{"formula": "TiWCo₈Al₂", "sg": "No. 156", "case": "neutral Co-on-Al antisite (CoAl) (next to 3 Al, 12 Co and 1 Ti), 36-atom cell", "xc": "r²SCAN", "average outward displacement of the defect's nearest neighbors [Å]": -0.021, "largest atomic shift in the host crystal [Å]": 0.135}
{"formula": "Hf₂Zr₂C₃O", "sg": "No. 166", "case": "neutral vacancy on the Hf sublattice (VHf), 32-atom cell", "xc": "r²SCAN", "average outward displacement of the defect's nearest neighbors [Å]": 0.098, "largest atomic shift in the host crystal [Å]": 0.111}
{"formula": "ZrPt₅Zn₄", "sg": "No. 123", "case": "neutral vacancy on the Pt sublattice (VPt) (site 2 of 3), 40-atom cell", "xc": "r²SCAN", "average outward displacement of the defect's nearest neighbors [Å]": -0.036, "largest atomic shift in the host crystal [Å]": 0.080}
{"formula": "TbFe₄Al₈", "sg": "No. 139", "case": "neutral Al-on-Fe antisite (AlFe), 26-atom cell", "xc": "PBEsol", "average outward displacement of the defect's nearest neighbors [Å]": 0.074, "largest atomic shift in the host crystal [Å]": 0.126}